{"formula": "InGeO₃", "sg": "C2/c, monoclinic", "xc": "r2SCAN", "electron density-of-states effective mass [m0]": 3.8, "effective conduction band density of states (300 K) [per cm³]": 1.9e+20, "energy separation between the two lowest conduction bands [eV]": 0.85, "valence-band hole effective mass [m0]": 2.9, "valence band DOS mass [m0]": 2.9, "effective density of states in the valence band at 300 K [per cm³]": 1.3e+20}